[DFT-r2SCAN] Sb2SiO5 (P21/c): magnetic moment per atom = 0.00 Bohr magnetons per atom
[DFT-r2SCAN] Co2Pt3 (R-3m): magnetic moment per atom = 0.00 Bohr magnetons per atom